{"compound": "ZnAlGaSiAs4", "space_group": "I-4", "method": "TASK", "electron effective mass [electron masses]": 0.35}
{"compound": "RbCdInI5Br", "space_group": "P1", "method": "DFT (PBEsol)", "electron effective mass [electron masses]": 0.50}
{"compound": "CdLiCsTe2", "space_group": "I-4m2", "method": "r²SCAN+SOC", "electron effective mass [electron masses]": 0.20}
{"compound": "Y2NiZnO6", "space_group": "R-3", "method": "r²SCAN+rVV10", "electron effective mass [electron masses]": 2.30}
{"compound": "NaLi3N12", "space_group": "C2/m", "method": "HSE06 hybrid DFT", "electron effective mass [electron masses]": 1.12}
{"compound": "MgI2 (magnesium iodide)", "space_group": "P3m1", "system": "sheet, 4 monolayers", "method": "HSEsol", "electron effective mass [electron masses]": 0.38}
{"compound": "SrAg2TeS", "space_group": "Cmcm", "method": "DFT-LDA", "electron effective mass [electron masses]": 0.10}
{"compound": "LiBaGaP2", "space_group": "C2/m", "method": "DFT (PBEsol)", "electron effective mass [electron masses]": 0.36}
{"compound": "ordered GaSe0.5S0.5", "space_group": "Imm2", "method": "vdW-DF2", "electron effective mass [electron masses]": 0.16}
{"compound": "SnTeS4", "space_group": "C2/m", "system": "sheet, 1 ML", "method": "r²SCAN+D3(BJ)", "electron effective mass [electron masses]": 0.44}
{"compound": "ScSbSeTe2", "space_group": "C2/m", "system": "sheet, 1 layer", "method": "rVV10", "electron effective mass [electron masses]": 0.49}
{"compound": "K4CdBi2", "space_group": "R-3m", "method": "DFT-LDA", "electron effective mass [electron masses]": 0.16}
{"compound": "MgAl2Se4", "space_group": "R-3m", "system": "sheet, 2 layers", "method": "HSE06+D3", "electron effective mass [electron masses]": 0.17}
{"compound": "Zr2HfMg3N6", "space_group": "C2/m", "method": "DFT (PBEsol)", "remark": "doubtful", "electron effective mass [electron masses]": 0.34}
{"compound": "BeNa2GeSe4", "space_group": "I-4", "method": "HSE03", "remark": "doubtful", "electron effective mass [electron masses]": 0.28}
{"compound": "CrSeI", "space_group": "P21/m", "system": "sheet, 1 ML", "method": "rVV10", "electron effective mass [electron masses]": 0.56}
{"compound": "Sb4S2SeTe3", "space_group": "Cm", "method": "GAM", "electron effective mass [electron masses]": 0.48}
{"compound": "SnFrAs", "space_group": "P63mc", "method": "HISS+SOC", "electron effective mass [electron masses]": 0.16}
{"compound": "Ga4InP4As", "space_group": "R3m", "method": "r2SCAN meta-GGA", "electron effective mass [electron masses]": 0.11}
{"compound": "Cu2MgSiSe3Te", "space_group": "Cm", "method": "DFT-LDA", "electron effective mass [electron masses]": 0.10}
{"compound": "GaInS2Se", "space_group": "Cmc21", "method": "r²SCAN+D3(BJ)", "electron effective mass [electron masses]": 0.21}
{"compound": "Ga2CaSr2P4", "space_group": "P1", "method": "r2SCAN meta-GGA", "electron effective mass [electron masses]": 0.43}
{"compound": "SiSe", "space_group": "Cmc21", "system": "sheet, 1 layer", "method": "r²SCAN+D3(BJ)", "electron effective mass [electron masses]": 0.38}
{"compound": "Sb8SeS5Te6", "space_group": "Cm", "method": "rev-vdW-DF2", "electron effective mass [electron masses]": 0.18}